Q: What does HISS give for interstitial Si in diamond cubic Si (Fd-3m) (net spin 0 μB at charge 0 and 1 μB at charge -1) (remark: such values missed their lab check)?
A: The emission width at 0 K (hole capture at charge -1) is 0.09 eV.

Q: What does DD-r2SCAN give for La on Hf's site next to interstitial Cu in monoclinic HfO2 (P21/c) (net spin 0 μB at charge +2 and 1 μB at charge +1, in a metastable form at charge +1) (remark: such values missed their lab check)?
A: The emission width at 0 K (electron capture at charge +2) is 0.59 eV.

Q: What does HISS give for the C–S complex (C_{i}–S_{C}) in 4H-silicon carbide (P6_3mc, #186) (hexagonal C site, spin moment 1 μB in charge state +1 and 0 μB in charge state 0, metastable in charge state 0) (remark: such values missed their lab check)?
A: The emission width at 0 K (electron capture at charge +1) is 0.32 eV and the emission width at 0 K (hole capture at charge 0) is 0.42 eV.

Q: What does HISS give for F on O's site next to interstitial H in HfZrO4 (Pc) (on the O site with 1 Hf + 2 Zr neighbours at a mean 2.11 Å, net spin 1 μB at charge +1 and 0 μB at charge 0, in a metastable form at charge 0) (remark: one charge is never the lowest (negative U); the host also self-traps holes; such values missed their lab check)?
A: The emission width at 0 K (hole capture at charge 0) is 0.50 eV.